{"compound": "aqueous Si–N bond hydrolysis in the silicon nitride model cluster Si(NHSiH3)3-NH2 with assistance from H2PO4⁻", "system": "3 further explicit waters, etchant at 1 mol/L, an alternative to the lowest path found, associative path", "method": "r²SCAN-D4/SMD//B3LYP-D4", "remark": "this method missed its lab check; ωB97M-V's Si-N barriers are far below those from measured etch rates", "free energy of activation ΔG_act (25 °C, max. rise from reactants or any prior minimum) [kJ mol⁻¹]": 48.0}
{"compound": "the gas-phase addition Ta((CH3)3CN)(N(CH3)2)3 + BCl3 → Ta(BCl2NC(CH3)3)(N(CH3)2)3Cl", "method": "ωB97X-D3(BJ)", "entropy of the singlet transition state for step 2 of 2 relative to the separated reactants at 298 K and 1 bar [J/(mol K)]": -212.0, "zero-point correction to the barrier measured from the separated reactants for step 2 of 2 on the singlet pathway [kJ mol⁻¹]": 9.7}